DFT results

We ran r2SCAN+rVV10 on InRhF6 (C2/m, #12) and found that its formation energy is -2.26 eV per atom.
We ran r2SCAN+rVV10 on C24H24O2S6 (P-1, #2) and found that its gap slope with pressure is -107 meV/GPa, its calculated gap slope with log volume is 1.17 eV, its calculated least direct gap slope with log volume is 0.99 eV and its hydrostatic bulk modulus is 10.9 GPa.
We ran r²SCAN on Pd9GaSb2 (P4/mmm, #123) and found that its absorption of a small sphere in water (400 to 700 nm) is 12 μm²/μm³ and its absorption of a small sphere in water (700 to 1350 nm) is 2.8 μm²/μm³.
When KNaPuBr6 (P-31c, #163) is calculated with HSE06, the calculated band gap is 2.19 eV.
When Rb5YO4 (Pmmn, #59) is calculated with r2SCAN+rVV10 shifted to the HSE06 gap, the refractive index at long wavelengths is 1.70, the electronic permittivity is 2.87, the refractive index at 589 nm is 1.73, the birefringence at long wavelengths is 0.020, the birefringence at 589 nm is 0.024 and the Abbe number is 25.
When Rb3Tl2Br9 (P-3m1, #164) is calculated with r2SCAN+rVV10 shifted to the HSE06 gap, the refractive index at long wavelengths is 2.16, the electronic permittivity is 4.65, the refractive index at 589 nm is 2.13, the birefringence at long wavelengths is 0.023, the birefringence at 589 nm is 0.047 and the onset of direct absorption at 1 per μm is 1.15 eV.
When Bi6MgO7(PO4)2 (C2) is calculated with r²SCAN, the electrons per atom (filled shells, O 2p) is 5.0 and the band centre from the valence band top (filled shells, O 2p) is -2.54 eV.
When NbV2S6 (C2/m, #12) is calculated with r2SCAN+rVV10, the quadrupole coupling size (V) is 4.62 MHz and the highest NQR line (V) is 0.983 MHz.
When BaRuIn4 (Pmma, #51) is calculated with r²SCAN, the states at the Fermi level is 0.59 per eV per atom.
When TaPd5Au2 (I4/mmm, #139) is calculated with r²SCAN, the elastic constant (C11) is 253 GPa, the elastic constant (C12) is 157 GPa, the elastic constant (C13) is 154 GPa, the elastic constant (C33) is 228 GPa, the elastic constant (C44) is 58.1 GPa and the elastic constant (C66) is 88.7 GPa.
We ran r2SCAN+U on RaGdMn2O5 (P4/mmm, #123) and found that its field gradient Vzz (Mn) is 0.80 ×10²¹ V/m², its field gradient's asymmetry (Mn) is 0.00, its quadrupole coupling size (Mn) is 6.38 MHz and its highest NQR line (Mn) is 1.91 MHz.
When AgMnScCl6 (P-31c) is calculated with r2SCAN+U, the mean spins with what they induce (Mn) is 5 μB.